Crystal & Case & Method & Remark & Result \\
\hline
O interstitial in amorphous In-Ga-Zn-O (In:Ga:Zn = 5:1:6) & at a site where it rests at charge 0 as a peroxide ion, with O bonded to In at 2.20 Å, In at 2.28 Å, In at 2.55 Å, and O bonded to In at 2.23 Å, In at 2.28 Å, Zn at 2.40 Å & r2SCAN & a learned potential made the glass; not checked against measurements, and a related check on crystals missed; a single hole may be bound too weakly; one site in one model & transition level below conduction band (0/-1) 0.03 eV; transition level above valence band (0/-1) 1.08 eV \\
O-site F dopant in a-InGaZnO$_4$ & first shell of the O site before the defect is introduced: Zn at 1.91 Å, In at 2.16, 2.16 and 2.29 Å & r2SCAN & a learned potential made the glass; not checked against measurements; one site in one model; includes a lasting rearrangement of the glass & transition level below conduction band (+1/-1) -1.16 eV \\
self-trapped holes (a peroxide at charge +2) in amorphous Ga-Zn oxide (Ga:Zn = 2:1) & on atoms within a few Å of an O site at the top of the valence band, originally bonded to Ga at 1.86 Å, Zn at 1.88 Å, Zn at 2.00 Å & HSE06 & a learned potential made the glass; not checked against measurements, and a related check on crystals missed; a single hole may be bound too weakly; one site in one model; includes a lasting rearrangement of the glass; a lower form of another sort isn't counted & transition level below conduction band (+2/+1) 2.27 eV; transition level below conduction band (+1/0) 2.45 eV; transition level above valence band (+2/+1) 0.63 eV; transition level above valence band (+1/0) 0.44 eV \\
N on O's site in amorphous In-Zn oxide (In:Zn = 1:3) & at an O site originally bonded to Zn at 1.93 Å, Zn at 2.02 Å, Zn at 2.03 Å, In at 2.11 Å & DD-PBE0 & a learned potential made the glass; not checked against measurements, and a related check on crystals missed; one site in one model & transition level below conduction band (+1/-1) 0.99 eV; transition level above valence band (+1/-1) 1.79 eV \\
N on O's site in amorphous In-Zn oxide (In:Zn = 1:1) & at an O site originally bonded to Zn at 1.93 Å, Zn at 1.95 Å, In at 2.05 Å, Zn at 2.18 Å & r2SCAN & a learned potential made the glass; not checked against measurements, and a related check on crystals missed; the RPA puts such levels lower in energy; one site in one model; in a larger cell the conduction band may take its electrons & transition level below conduction band (+1/-1) 0.30 eV \\
O interstitial in amorphous In-Ga-Zn-O (In:Ga:Zn = 2:1:1) & site whose relaxed q = 0 state is a peroxy group, bonds in Å: first O to Ga 2.05, In 2.49 and In 2.60, second O to In 2.15 and 2.21 & HSE06 (relaxed in HSE06) & a learned potential made the glass; not checked against measurements, and a related check on crystals missed; one site in one model & transition level below conduction band (-1/-2) 1.52 eV; transition level above valence band (-1/-2) 0.90 eV \\
interstitial O in amorphous In-Zn oxide (In:Zn = 5:1) & at a site where it rests at charge 0 as a peroxide ion, with O bonded to Zn at 2.05 Å, In at 2.30 Å, In at 2.37 Å, and O bonded to In at 2.12 Å, In at 2.23 Å, In at 2.39 Å & HSE06 & a learned potential made the glass; not checked against measurements, and a related check on crystals missed; a single hole may be bound too weakly; one site in one model; includes a lasting rearrangement of the glass & transition level below conduction band (0/-1) 0.85 eV; transition level below conduction band (-1/-2) 0.21 eV; transition level above valence band (0/-1) 1.06 eV; transition level above valence band (-1/-2) 1.70 eV \\
substitutional F at the O site in a-InGaZnO with In:Ga:Zn = 1:2:1 & first shell of the O site before the defect is introduced: Ga at 1.83 Å, In at 2.06 Å, Zn at 2.19 Å & HISS & a learned potential made the glass; not checked against measurements; one site in one model; may include the glass's own relaxation; includes a lasting rearrangement of the glass & transition level below conduction band (+1/-1) -0.37 eV \\